Computed values

formula & space group & case & functional & result \\
\hline
tetragonal La₄MnFe₃Si₄ & P4̄m2, #115 & - & GGA-PBEsol & volume 19.3 Å³/atom \\
PbSnO₂ & - & 2D form, +2% uniaxial strain in its plane, at right angles to a shortest lattice vector, other dimensions held & DFT-LDA & ionization potential 5.01 eV \\